- organosilicate glass (SiCOH) with CH3/Si = 2/3 (Si$_{27}$C$_{18}$O$_{45}$H$_{54}$ model), reaction Si-O + H2 → Si-H + H-O of one molecule with one Si-O bond, scissile bond of 1.63 Å chosen to give a low-energy transition structure, attacked Si center bearing 3 O and 1 C, departing O 2-fold coordinated by Si with a bond angle of 134°: transition-state theory on r2SCAN+rVV10 (remark: not checked against measurements; the glass is a bond-switching model; no tunnelling or back reaction) log10 of the attempt frequency in s⁻¹ at 25 °C, including the zero-point energy factor 10.8, decadic logarithm of the rate coefficient in s⁻¹ for a molecule in the site neighbouring the bond at 400 °C -7.0, base-10 logarithm of the per-bond reaction rate in s⁻¹ under equilibrium with the gas phase (p = 1 bar, T = 400 °C) -12.0, log10 of the attempt frequency in s⁻¹ at 400 °C, including the zero-point energy factor 10.7, decadic logarithm of the rate coefficient in s⁻¹ for a molecule in the site neighbouring the bond at 900 °C 0.4, base-10 logarithm of the per-bond reaction rate in s⁻¹ under equilibrium with the gas phase (p = 1 bar, T = 900 °C) -4.1